DFT results

HISS run on Ti5Ru4Al intermetallic (P4/mmm, No. 123), (1 0 1) surface, 12.0 Å film finished: computed energy band gap = 0.00 eV
HISS run on SbAsO3 (P2_1/c, No. 14), ultrathin sheet, 2 layers finished: computed energy band gap = 5.38 eV
r²SCAN run on Ga3Al2As2Sb3 (I-4m2, No. 119) finished: computed energy band gap = 0.56 eV
HSE06 run on vanadium gold copper carbide V4AuCuC2 (P-6m2, No. 187), (11-20) surface, 7.2 Å film finished: computed energy band gap = 0.00 eV
vdW-DF-cx run on TiPt4 intermetallic (Imma, No. 74), (0 0 1) surface, 14.0 Å film finished: computed energy band gap = 0.00 eV
HSE12s run on tantalum boride Ta3B2 (P4/mbm, No. 127) finished: computed energy band gap = 0.00 eV
PBEsol+DMFT run on MnFe4 (Fmmm), (010) surface, 3.9 Å film finished: computed energy band gap = 0.00 eV
HISS run on zirconium titanium carbide ZrTi2C3 (I4/mmm, No. 139) finished: computed energy band gap = 0.00 eV
r²SCAN run on Ag4TeSe5 (I4/m), (110) surface, 18.5 Å film finished: computed energy band gap = 0.00 eV
AM05 run on GaAl4PAs4 (Imm2, No. 44) finished: computed energy band gap = 1.49 eV
GGA-PBEsol run on Cu2GeSe2Te (Imm2), (100) surface, 8.1 Å film finished: computed energy band gap = 0.00 eV
r²SCAN run on Fe3Co2Ni3 intermetallic (P4mm, No. 99), (1 1 0) surface, 3.4 Å film finished: computed energy band gap = 0.00 eV
HSE06 run on yttrium rhodium aluminum germanide YRhAl4Ge2 (R-3m, No. 166) finished: computed energy band gap = 0.00 eV
HSE06 run on Pb2Hf5ZrO14 (Pm) finished: computed energy band gap = 4.29 eV
r²SCAN run on InAl4P2As3 (Imm2, No. 44) finished: computed energy band gap = 1.58 eV
r²SCAN run on rubidium mercury bismuth bromide RbHgBiBr6 (P312, No. 149), (11-20) surface, 14.6 Å film finished: computed energy band gap = 3.01 eV
HSE03 run on silver cadmium aluminum sulfide AgCd2AlS4 (I-42m, No. 121), (1 0 0) surface, 5.7 Å film finished: computed energy band gap = 2.27 eV
vdW-DF3-opt2 run on Pt8PdAl2 (C2/m), (001) surface, 5.9 Å film finished: computed energy band gap = 0.00 eV
BEEF-vdW run on NiZn13 intermetallic (C2/m, No. 12), (1 0 0) surface, 10.4 Å film finished: computed energy band gap = 0.00 eV
TASK run on Ta2NbMo3 intermetallic (P4/mmm, No. 123) finished: computed energy band gap = 0.00 eV
HISS run on 1T-niobium ditelluride, ultrathin sheet, 1 layer finished: computed energy band gap = 0.00 eV; vs observed: bulk NbTe2 (C2/m): band gap 0 eV (a metal, no gap)
r²SCAN run on CuHg2BS4(1 0 0) surface (I-4, No. 82), 8.2 Å film (remark: doubtful: a missing or small moment may come from starting with too little spin, or none) finished: computed energy band gap = 0.00 eV
OFR2 run on 9R copper(10-11) surface, 10.8 Å film finished: computed energy band gap = 0.00 eV; vs observed: bulk Cu (Fm-3m): band gap 0 eV (a metal, no gap)
HSE06 run on strontium cobalt antimonide SrCo2Sb2 (I4/mmm, No. 139) finished: computed energy band gap = 0.00 eV